DFT results

PBEsol gives the monoclinic Y5Ir2 (0 0 1) surface (C2/c) (t_film = 10.6 Å) a density of states within about 0.2 eV of the Fermi level of 1.054 states/eV per atom.
r2SCAN predicts that the monoclinic Sc2AgGa2 (0 1 0) surface (C2/m) (t_film = 8.5 Å) has a density of states within about 0.2 eV of the Fermi level of 0.790 states/eV per atom.